Simulation summary

r²SCAN run on Y-doped wurtzite Ga0.75Sc0.25N with Y on 4.17% of cation sites, 0 GPa, Ga34Sc12Y2N48 quasirandom supercell, single configuration, one polar domain (remark: the same calculation in r2SCAN+rVV10 missed its lab check) finished: piezoelectric charge constant d33 = 10.5 pm/V, piezoelectric charge constant d31 = -4.1 pm/V, piezoelectric charge constant d15 = -3.4 pm/V, d33,f piezo coefficient of a clamped thin film (c-axis direction) = 6.56 pm/V
HSE06 band edges on the r²SCAN+rVV10 line-up run on P4mm KNbO3(001) ferroelectric capacitor with NiO2-terminated LaNiO3(001) top and bottom electrodes in short circuit, film: 17 cation layers, termination: KO, electrodes: LaNiO3 (cubic perovskite) strained to the film, model: abrupt single-domain (remark: this method missed its lab check; sensitive to spin; carriers spilled into the film in r2SCAN+rVV10, so barriers and fields reflect a pinned band edge, not the interface) finished: n-type SBH (polarization away from the interface) = 2.42 eV, Φ_n (P pointing toward the interface) = 1.63 eV, depth of the valence-band maximum below the electrode Fermi level (P away from the interface) = 0.49 eV, Schottky barrier for holes Φ_Bp (P toward the contact) = 1.27 eV
B3LYP-D4/C-PCM with no outer waters run on AuCl3(OH)⁻ (aq), square planar, S = 0 finished: Au–Cl bond length = 2.334 Å, Au–OH bond length = 2.004 Å
ωB97M-V//r²SCAN+rVV10 run on 1-dimethylamino-2-propanol adsorbed on α-cristobalite SiO2(101) with 4.9 single silanols per nm², coverage 0.61 × 10¹⁴ cm⁻², molecular state (remark: the same calculation in r2SCAN+rVV10 missed its lab check) finished: adsorption energy (negative if bound) = -1.16 eV
ωB97M-V//ωB97X-D3(BJ) run on the gas-phase dissociative electron attachment e⁻ + SnMe(OMe)3 → SnMe(OMe)2 + OCH3⁻ (remark: not checked against measurements) finished: reaction threshold energy from thermochemistry at 0 K = 1.80 eV
rev-vdW-DF2 with HSE06 band edges run on 3R-indium(II) selenide, Ge-for-Se substitution, site 3a, first shell 3 × In at 2.65 Å on average, μ_i = μ_i(elemental) (remark: not checked against measurements) finished: formation energy with the Fermi level at midgap = 2.59 eV, ground-state defect charge for E_F − E_V = E_g/2 = -1 e
r²SCAN run on amorphous indium gallium zinc oxide with an atomic ratio of In:Ga:Zn = 1:1:4, 13 O atoms (those within 4 Å of the defect) at an O vacancy (charge +2; the missing O was bonded to 1 In, 1 Ga and 2 Zn; nearest metals Ga at 2.0 Å, Zn at 2.1 Å, Zn at 2.6 Å, In at 2.7 Å and Zn at 3.2 Å) (remark: not checked against measurements; a learned potential made the glass; includes a lasting rearrangement of the glass; without the cell's charged background, about 0.2 eV higher per unit of positive charge) finished: average initial-state O 1s core-level binding energy shift relative to the same atoms in the defect-free structure = 0.15 eV
r²SCAN+rVV10 run on t-HfO2:Sc (P42/nmc) with 12.5% Sc on the cation sublattice and 3.12% charge-compensating V_O on the O sublattice, on a (001) polar-phase template at +2% epitaxial strain, in its own energetically favored orientation, one Hf28Sc4O62 quasirandom configuration (remark: the tetragonal cell is distorted, and is tetragonal only on average) finished: ECN of Sc = 5.5, average bond length l_av of Sc = 2.124 Å, ECN of Hf = 6.2, average bond length l_av of Hf = 2.120 Å, ECN of O = 3.2, average bond length l_av of O = 2.124 Å